Computed values

At the ωB97M-V//ωB97X-D3(BJ) level, the vapor-phase oxidative addition (OA) step Pt(CH2CHCH2)2 + N2H4 → Pt(CH2CHCH2)2(NH2)2 (remark: spin-contaminated) shows a ratio of the Eckart tunneling-corrected to the uncorrected rate constant for the highest TS at 100 °C of 1.4, a ratio of the Eckart tunneling-corrected to the uncorrected rate constant for the highest TS at 200 °C of 1.2, a ratio of the Eckart tunneling-corrected to the uncorrected rate constant for the highest TS at 300 °C of 1.2 and a ratio of the Eckart tunneling-corrected to the uncorrected rate constant for the highest TS at 400 °C of 1.1. According to ωB97M-V//ωB97X-D3(BJ), the ligand redistribution TaHCl4(g) + SiH4(g) → TaH2Cl3(g) + SiH3Cl(g) has a ratio of the Eckart tunneling-corrected to the uncorrected rate constant for the highest TS at 100 °C of 1, a ratio of the Eckart tunneling-corrected to the uncorrected rate constant for the highest TS at 200 °C of 1, a ratio of the Eckart tunneling-corrected to the uncorrected rate constant for the highest TS at 300 °C of 1 and a ratio of the Eckart tunneling-corrected to the uncorrected rate constant for the highest TS at 400 °C of 1. According to ωB97M-V//ωB97X-D3(BJ), the gas-phase protolysis SiF4 + CH3CH2OH → SiF3OCH2CH3 + HF has a ratio of the Eckart tunneling-corrected to the uncorrected rate constant for the highest TS at 100 °C of 1.5, a ratio of the Eckart tunneling-corrected to the uncorrected rate constant for the highest TS at 200 °C of 1.3, a ratio of the Eckart tunneling-corrected to the uncorrected rate constant for the highest TS at 300 °C of 1.2 and a ratio of the Eckart tunneling-corrected to the uncorrected rate constant for the highest TS at 400 °C of 1.1. At the ωB97M-V//ωB97X-D3(BJ) level, the gas-phase protolysis Si(CH3)4 + PH3 → CH3Si(CH3)2PH2 + CH4 shows a ratio of the Eckart tunneling-corrected to the uncorrected rate constant for the highest TS at 100 °C of 2.1, a ratio of the Eckart tunneling-corrected to the uncorrected rate constant for the highest TS at 200 °C of 1.5, a ratio of the Eckart tunneling-corrected to the uncorrected rate constant for the highest TS at 300 °C of 1.3 and a ratio of the Eckart tunneling-corrected to the uncorrected rate constant for the highest TS at 400 °C of 1.2. According to ωB97M-V//ωB97X-D3(BJ), the gas-phase abstraction W((CH3)3CN)2(N(CH3)2)2 + OH → W(CH3C(CH2)(CH3)N)((CH3)3CN)(N(CH3)2)2 + H2O has a ratio of the Eckart tunneling-corrected to the uncorrected rate constant for the highest TS at 100 °C of 1, a ratio of the Eckart tunneling-corrected to the uncorrected rate constant for the highest TS at 200 °C of 1, a ratio of the Eckart tunneling-corrected to the uncorrected rate constant for the highest TS at 300 °C of 1 and a ratio of the Eckart tunneling-corrected to the uncorrected rate constant for the highest TS at 400 °C of 1. According to ωB97M-V//ωB97X-D3(BJ), the gas-phase abstraction Si(CH3)3(N(CH3)2) + Cl → Si(CH2)(CH3)2(N(CH3)2) + HCl has a ratio of the Eckart tunneling-corrected to the uncorrected rate constant for the highest TS at 100 °C of 1, a ratio of the Eckart tunneling-corrected to the uncorrected rate constant for the highest TS at 200 °C of 1, a ratio of the Eckart tunneling-corrected to the uncorrected rate constant for the highest TS at 300 °C of 1 and a ratio of the Eckart tunneling-corrected to the uncorrected rate constant for the highest TS at 400 °C of 1.